Simulation summary

rutile TiO₂/SnO₂ (110) superlattice, alternating 2 and 1 cation planes, zero stress
functional: HSE06 on r2SCAN+rVV10 geometries
remark: not checked against measurements; the rutile cell can't hold a distortion that may lower it
energy with respect to 0.667 rutile TiO₂ + 0.333 rutile SnO₂: 83.9 meV per formula unit